Calculated properties

Compound	Symmetry	Case	Theory	Theoretical Kohn–Sham gap in the local-density approximation (LDA) [eV]
monoclinic Ga₂Ge₃O₉	Cm	compare: mixture	DFT (LDA)	1.94
Y2W3O12	P-1	compare: structure	DFT (LDA)	4.09
rhombohedral Sc₃SiB₅	R32	compare: mixture	DFT (LDA)	0.00
Be2TeSe	I-42d	compare: mixture	DFT (LDA)	2.00